6-cation-layer free-standing (101̄0) slab of hexagonal wurtzite AlN (P63mc), cell: 2×1, cell area: 31 Å², H₂O uptake: 1 per face per cell by r2SCAN+rVV10 (remark: not checked against measurements) => surface stress along the cell's 6.20 Å edge (positive if tensile) 3.96 N/m, surface stress perpendicular to the cell's 6.20 Å edge (positive if tensile) 0.78 N/m, magnitude of the shear surface stress along the cell's 6.20 Å edge 0.11 N/m